{"compound": "monoclinic RbCsSiO3", "space_group": "C2/m", "method": "r2SCAN", "Bader partial charge averaged over Cs sites [e]": 0.86, "Bader partial charge averaged over Rb sites [e]": 0.86, "Bader partial charge averaged over Si sites [e]": 3.26, "Bader partial charge averaged over O sites [e]": -1.66}
{"compound": "cubic GeAs4Se8", "space_group": "F-43m", "method": "r²SCAN+rVV10", "Bader partial charge averaged over Ge sites [e]": 1.01, "Bader partial charge averaged over As sites [e]": 0.66, "Bader partial charge averaged over Se sites [e]": -0.46}
{"compound": "hexagonal FeAt3O9", "space_group": "P63", "method": "r2SCAN", "Bader partial charge averaged over Fe sites [e]": 1.90, "Bader partial charge averaged over At sites [e]": 2.78, "Bader partial charge averaged over O sites [e]": -1.14}
{"compound": "weberite-type TaLa3O7", "space_group": "Cmcm", "method": "r2SCAN", "Bader partial charge averaged over La sites [e]": 2.16, "Bader partial charge averaged over Ta sites [e]": 3.03, "Bader partial charge averaged over O sites [e]": -1.36}
{"compound": "tetragonal BiLaLiH", "space_group": "P4/nmm", "method": "r2SCAN", "Bader partial charge averaged over Li sites [e]": 0.86, "Bader partial charge averaged over La sites [e]": 1.62, "Bader partial charge averaged over Bi sites [e]": -1.80, "Bader partial charge averaged over H sites [e]": -0.68}
{"compound": "rhombohedral Ir2S3", "space_group": "R-3c", "method": "r2SCAN", "Bader partial charge averaged over Ir sites [e]": 0.60, "Bader partial charge averaged over S sites [e]": -0.40}
{"compound": "tetragonal GaZn4Sr5", "space_group": "P4/mmm", "method": "r2SCAN", "Bader partial charge averaged over Sr sites [e]": 1.24, "Bader partial charge averaged over Zn sites [e]": -1.21, "Bader partial charge averaged over Ga sites [e]": -1.36}
{"compound": "triclinic C24H16Cl4I2N4O4Ru2", "space_group": "P-1", "method": "r²SCAN+rVV10", "Bader partial charge averaged over Cl sites [e]": -0.56}